DFT results

We ran r²SCAN on LaSc3Zn2 (P4/mmm) and found that its shortest Sc–Zn bond length is 2.89 angstrom and its first-neighbor distance r(La–La) is 3.39 angstrom.
When LuRh3 (Pm-3m) is calculated with r²SCAN, the shortest Lu–Rh bond length is 2.81 angstrom.
When rubidium ozonide (P2_1/c) is calculated with r²SCAN, the first-neighbor distance r(O–O) is 1.34 angstrom and the shortest Rb–O bond length is 2.94 angstrom.
When BaZn2Ga (R-3m) is calculated with r²SCAN, the shortest Zn–Ga bond length is 2.59 angstrom and the shortest Ba–Zn bond length is 3.48 angstrom.
We ran r²SCAN on LaOF (Pnma) and found that its shortest La–O bond length is 2.42 angstrom and its shortest La–F bond length is 2.52 angstrom.
When Sc3MgPd4 (I4/mmm) is calculated with r²SCAN, the shortest Sc–Pd bond length is 2.79 angstrom and the shortest Mg–Pd bond length is 2.83 angstrom.
We ran r2SCAN+U on manganic carbonate (P1) and found that its shortest C–O bond length is 1.25 angstrom and its shortest Mn–O bond length is 1.89 angstrom.
We ran r²SCAN on BaSr6 (P-1) and found that its first-neighbor distance r(Sr–Sr) is 4.16 angstrom and its first-neighbor distance r(Ba–Ba) is 4.23 angstrom.
We ran r2SCAN+U on MgTiV(PO4)3 (Cc) and found that its shortest P–O bond length is 1.50 angstrom, its shortest Ti–O bond length is 1.87 angstrom, its shortest V–O bond length is 1.91 angstrom and its shortest Mg–O bond length is 2.12 angstrom.
We ran r2SCAN+rVV10 on CsTl3Po2 (Immm) and found that its first-neighbor distance r(Tl–Tl) is 3.15 angstrom, its shortest Tl–Po bond length is 3.25 angstrom and its shortest Cs–Po bond length is 3.94 angstrom.
We ran r²SCAN on EuAl2Ge (Pnma) and found that its shortest Al–Ge bond length is 2.49 angstrom, its first-neighbor distance r(Al–Al) is 2.61 angstrom and its shortest Eu–Ge bond length is 3.14 angstrom.
We ran r²SCAN on Y3CuAu2 (P-3m1) and found that its shortest Y–Au bond length is 3.00 angstrom and its shortest Y–Cu bond length is 3.04 angstrom.
We ran r²SCAN on Ru2Sn3 (Pcca) and found that its shortest Ru–Sn bond length is 2.58 angstrom.
When Y4Rh3Ga16 (P4/mmm) is calculated with r²SCAN, the shortest Rh–Ga bond length is 2.48 angstrom, the first-neighbor distance r(Ga–Ga) is 2.58 angstrom and the shortest Y–Ga bond length is 3.00 angstrom.
When MnFe4Pt15 (P4/mmm) is calculated with r²SCAN, the shortest Fe–Pt bond length is 2.72 angstrom, the first-neighbor distance r(Pt–Pt) is 2.73 angstrom and the shortest Mn–Pt bond length is 2.76 angstrom.
When MnSc2Se2S2 (Cm) is calculated with r²SCAN, the shortest Mn–S bond length is 2.51 angstrom, the shortest Sc–S bond length is 2.53 angstrom and the shortest Sc–Se bond length is 2.63 angstrom.
When CaPd3Ge2 (P6/mmm) is calculated with r²SCAN, the shortest Pd–Ge bond length is 2.54 angstrom and the shortest Ca–Ge bond length is 3.29 angstrom.
When Ta2As (Pnnm) is calculated with r²SCAN, the shortest Ta–As bond length is 2.58 angstrom.
We ran r²SCAN on ScZrCoZn (F-43m) and found that its shortest Sc–Co bond length is 2.82 angstrom, its shortest Sc–Zn bond length is 2.82 angstrom and its shortest Zr–Co bond length is 2.82 angstrom.
We ran r²SCAN on BaLa2Au6 (P6/mmm) and found that its first-neighbor distance r(Au–Au) is 2.72 angstrom, its shortest La–Au bond length is 3.36 angstrom and its shortest Ba–Au bond length is 3.38 angstrom.
When Ca2Ni3ZnGe4 (P-4m2) is calculated with r²SCAN, the shortest Ni–Ge bond length is 2.36 angstrom, the shortest Zn–Ge bond length is 2.48 angstrom and the shortest Ca–Ge bond length is 3.10 angstrom.
When Cs2Rb2RhO4 (C2/m) is calculated with r²SCAN, the shortest Rh–O bond length is 1.92 angstrom, the shortest Rb–O bond length is 2.88 angstrom and the shortest Cs–O bond length is 2.94 angstrom.
When ScAu2Sb (P4/mmm) is calculated with r²SCAN, the first-neighbor distance r(Au–Au) is 2.93 angstrom and the shortest Sc–Sb bond length is 2.93 angstrom.
We ran r2SCAN+rVV10 on CsBeAuS2 (Cmme) and found that its shortest Be–S bond length is 2.15 angstrom, its shortest Au–S bond length is 2.35 angstrom and its shortest Cs–S bond length is 3.53 angstrom.
We ran r2SCAN+U on Sr2FeAsO6 (Fm-3m) and found that its shortest As–O bond length is 1.84 angstrom, its shortest Fe–O bond length is 2.01 angstrom and its shortest Sr–O bond length is 2.72 angstrom.
When K2Ga2Sn (I4/mmm) is calculated with r²SCAN, the first-neighbor distance r(Ga–Ga) is 2.47 angstrom, the shortest Ga–Sn bond length is 2.92 angstrom, the first-neighbor distance r(K–K) is 3.42 angstrom and the shortest K–Sn bond length is 3.63 angstrom.
We ran r²SCAN on KRaAmWO6 (F-43m) and found that its shortest W–O bond length is 1.93 angstrom, its shortest Am–O bond length is 2.33 angstrom, its shortest K–O bond length is 3.02 angstrom and its shortest Ra–O bond length is 3.02 angstrom.
We ran r²SCAN on VCoRhCu (F-43m) and found that its shortest Co–Cu bond length is 2.51 angstrom, its shortest V–Co bond length is 2.51 angstrom and its shortest V–Rh bond length is 2.51 angstrom.
When Na4CaSi2Se6 (C2) is calculated with r²SCAN, the shortest Si–Se bond length is 2.28 angstrom, the shortest Na–Se bond length is 2.93 angstrom and the shortest Ca–Se bond length is 2.96 angstrom.
We ran r²SCAN on BaAu7Ge2 (Cmmm) and found that its shortest Au–Ge bond length is 2.53 angstrom and its shortest Ba–Au bond length is 3.40 angstrom.
When Rh3Ir3Pt (R-3) is calculated with r²SCAN, the first-neighbor distance r(Ir–Ir) is 2.68 angstrom, the shortest Rh–Ir bond length is 2.69 angstrom and the shortest Ir–Pt bond length is 2.72 angstrom.
When CaMg4In5 (P4/mmm) is calculated with r²SCAN, the shortest Mg–In bond length is 3.09 angstrom and the shortest Ca–In bond length is 3.35 angstrom.